1. Mo atom inserted into amorphous MgAl2O4, charge +1, Fermi level at mid-gap, mean over cells' lowest sites: DD-PBE0 on r2SCAN geometries (remark: not checked against measurements; a learned potential made the glass) formation energy with μ_Mo set to the energy of an isolated Mo atom -1.92 eV